First-principles data

When the reaction C5HF6O2* + H2O → Hhfac + OH* at a full inhibitor layer of hexafluoroacetylacetone (enol) (bound by Hhfac → C5HO2F6* + ½ H2; 2.0 per nm²) on bare W(110) (1.48 nm² cell, gas at 10 Pa) is calculated with transition-state theory on optB88-vdW//r2SCAN+rVV10 (remark: r2SCAN+rVV10 missed its lab check on layers' densities and losses), the Arrhenius parameter Ea for the rate constant from the adsorbed state at 250 °C is 0.53 eV, the log10[k(250 °C)/s⁻¹] for the adsorbed precursor state reacting is 7.2, the log10(k_rev/s⁻¹) at 250 °C is 12.0, the Arrhenius activation energy for desorption of the gaseous product at 250 °C is 3.21 eV, the log10 k_des (k_des in s⁻¹) for the gaseous product at 250 °C is -10.7 and the log10 of the probability of reaction per gas-surface collision at 250 °C is -22.7.
When a Ga atom (bonded to 4 O; 2.76 Å from the defect) at an O vacancy holding two H (charge +2; as one H on metal and a hydroxyl; the missing O was bonded to 1 In, 1 Ga and 2 Zn; nearest metals Zn at 1.8 Å, Zn at 2.0 Å, Ga at 2.2 Å, In at 2.9 Å and Zn at 3.3 Å) in a-InGaZnO (In:Ga:Zn = 2:1:2) is calculated with r²SCAN (remark: such values missed their lab check; a learned potential made the glass), the quadrupole interaction constant C_Q of the ⁷¹Ga nucleus is -13.2 MHz and the η (EFG) is 0.69.
We ran transition-state theory on r2SCAN+rVV10 on the reaction O-H* + Ru(dmbd)(CO)3 → O-Ru(CO)3(dmbd·H)* (Ru(dmbd)(CO)3 = tricarbonyl(2,3-dimethylbutadiene)ruthenium) at a full inhibitor layer of acetic acid (bound by AcOH + OH* → C2H3O2* + H2O; 3.4 per nm²), less one molecule per cell, on a-SiO2 (4.1 OH/nm²) (1.45 nm² periodic slab, gas held at 10 Pa) (remark: not checked against measurements; one patch of a glass that a learned potential made; the product can fall back, so it assumes a further step that takes 1 s; the slab has a lower form; with estimated vibrations) and found that its log10 of the net turnover frequency in s⁻¹ at 150 °C, neglecting competing reactions is -10.3, its log10 of the net turnover frequency in s⁻¹ at 250 °C, neglecting competing reactions is -10.9 and its log10 of the net turnover frequency in s⁻¹ at 350 °C, neglecting competing reactions is -11.6.
When an N vacancy (in the electrode's outer plane; nearest its centre are Ti at 2.1 Å, Ti at 2.2 Å and Ti at 2.3 Å) in a stack of metal-insulator-metal stack of monoclinic (010) HfO2 with (001) TiN electrodes and an additional oxygen dose of 3.7 × 10¹⁴ atoms/cm² is calculated with PBEsol on r2SCAN geometries (remark: atoms' shifts narrowly missed their lab check; one small model of the interface), the initial-state ΔBE(N 1s) due to the defect (single atom, 3rd highest ΔBE of 3 site types 2.9 Å from defect center) is -0.09 eV, the initial-state N 1s binding-energy shift caused by the defect (mean over 3 atoms 2.9 Å from the defect's centre, the 2nd highest in value of 3 sorts there) is 0.02 eV, the defect-induced N 1s BE shift without final-state effects (one atom 2.9 Å from the defect center, maximum signed value of the 3 site types there) is 0.10 eV, the initial-state N 1s core-electron binding energy shift (ΔCEBE) induced by the defect on one atom lying 3.0 Å from its centre, the lower in value of 2 classes at that radius is 0.01 eV, the initial-state N 1s core-level shift (CLS) in binding energy due to the defect for a single atom at 3.0 Å from its centre (higher in value of 2 inequivalent sites there) is 0.15 eV and the initial-state O 1s core-electron binding energy shift (ΔCEBE) induced by the defect on one atom lying 3.1 Å from its centre, the lower in value of 2 classes at that radius is 0.03 eV.
When gaseous AuCl(NH3) (name: amminechlorogold) is calculated with ωB97X-D3(BJ), the zero-point vibrational energy is 1.102 eV, the lowest harmonic vibrational wavenumber is 129 cm⁻¹ and the maximum harmonic vibrational wavenumber is 3608 cm⁻¹.
We ran CCSD(T)//ωB97X-D3(BJ) on the gas-phase dissociative electron attachment e⁻ + BrCN → CN + Br⁻ (parent molecule: cyanogen bromide) (remark: not checked against measurements) and found that its 0 K thermochemical limit for the reaction is 0.45 eV.
We ran r²SCAN on Fe replacing Zn (Fe_Zn) in zinc-blende ZnSe and found that its number of unpaired electrons in the +1 charge state is 5, its number of unpaired electrons in the 0 charge state is 4, its number of unpaired electrons in the -1 charge state is 3, its Fe local moment for q = +1 (PAW sphere) is 3.73 Bohr magnetons, its Fe local moment for q = 0 (PAW sphere) is 3.44 Bohr magnetons and its Fe local moment for q = -1 (PAW sphere) is 2.75 Bohr magnetons.
When P42/nmc-phase HfO2 whose cation sites are 3.12% La and whose anion sites are 1.56% F (fully relaxed, single Hf31LaO63F SQS) is calculated with r2SCAN+rVV10 (remark: the tetragonal cell is distorted, and is tetragonal only on average), the effective number of nearest neighbors of La is 7.7, the average first-shell bond length of La is 2.408 Å, the effective number of nearest neighbors of Hf is 6.5, the average first-shell bond length of Hf is 2.133 Å, the effective number of nearest neighbors of O is 3.3 and the average first-shell bond length of O is 2.138 Å.
We ran ωB97M-V/C-PCM//B3LYP-D4 on the oxidation of the Ge–Ge bond in the germanium cluster model GeHF2–GeH3 by peracetic acid in aqueous solution (3 additional explicit water molecules, 1 M etchant, stepwise oxidation) (remark: this method missed its lab check; in ωB97M-V/SMD it lies below a neighboring minimum, so is no barrier from that side) and found that its G_rel of the Ge–O bond-forming, H-transfer transition state TS1 (25 °C, zero at separated reactants) is 39.2 kJ mol⁻¹.
When wurtzite GaN co-doped with Mg (12.5% of cation sites) and Si (12.5% of cation sites) (zero external stress, single Ga36Mg6Si6N48 SQS cell, lowest-lying free (unconstrained) switching path found, 48-f.u. cell) is calculated with GGA-PBEsol (remark: not checked against measurements), the barrier height for polarization switching is 91.9 meV per formula unit.
When a native Si interstitial (Si_i) in diplatinum silicide (space group I4/mmm) is calculated with LAK + defect scattering theory (remark: not checked against measurements), the average residual resistivity per at.% over crystal directions, dilute limit is 6.57 μΩ cm per at.%.
When the gas-phase dissociation Mo(C6H6)(CO)⁻ → Mo(C6H6)⁻ + CO is calculated with ωB97M-V//ωB97X-D3(BJ) (remark: not checked against measurements), the 0 K dissociation energy is 2.03 eV.
We ran r2SCAN+rVV10 on the reaction O-H* + O-Si(SiCl3)Cl2* → (O)2Si(SiCl3)Cl* + HCl (later ligand exchange; following O-H* + Si2Cl6 → O-Si(SiCl3)Cl2* + HCl; the grafted Si is bonded to one O and two OH of the surface; SiCl3 = trichlorosilyl) on hydroxylated alpha-Al2O3 (0001) surface with 15.3 bridging OH groups per square nanometre (1.37 nm² slab cell) (remark: not checked against measurements; other bonds change too) and found that its reaction energy with products at infinite separation is 0.95 eV.
When a Zn atom (bonded to 4 O; 2.82 Å from the defect) at interstitial H (charge -1; as a hydroxyl; nearest metals Zn at 2.5 Å, Ga at 2.7 Å, Ga at 2.8 Å, Zn at 2.8 Å and In at 2.9 Å) in amorphous phase of InGaZnO4 (3 K/ps quench) is calculated with HSE06 on r2SCAN geometries (remark: such values missed their lab check; a learned potential made the glass; metals trap two of the electrons, and in HSE06 such forms are almost never as stable as charge +1), the C_Q(⁶⁷Zn) is -31.1 MHz.
We ran r2SCAN-D4/SMD//B3LYP-D4 with no outer waters on the aqueous equilibrium [Fe(H2O)6]³⁺ + C3H3NS ⇌ [Fe(C3H3NS)(H2O)5]³⁺ + H2O (ligand, in any protonation state: thiazole) (remark: the same calculation in ωB97M-V/SMD missed its lab check; the method's mean absolute error on like measurements is 8.8 log units) and found that its log₁₀ K_bind (25 °C) is 1.1.
We ran scalar-relativistic LDA on an isolated pair of neutral He and Re atoms (lowest electronic state found, relative to the separate atoms) (remark: not checked against measurements; lacks spin-orbit coupling, which matters here) and found that its interaction energy at a separation of 2 Å is 0.641 eV, its interaction energy at a separation of 2.2 Å is 0.383 eV, its interaction energy at a separation of 2.4 Å is 0.218 eV, its interaction energy at a separation of 2.6 Å is 0.114 eV, its interaction energy at a separation of 2.8 Å is 0.052 eV and its interaction energy at a separation of 3 Å is 0.017 eV.